Q: What does r2SCAN meta-GGA give for KThPt4 (F-43m) (face: (1 0 0)) (remark: with most of the surface rearranged)?
A: The proportion of the equilibrium crystal habit covered by {100} faces is 58 %.

Task: estimate the r2SCAN meta-GGA result for WMo3 (Fm-3m).
Answer: proportion of the equilibrium crystal habit covered by {100} faces 0.0 %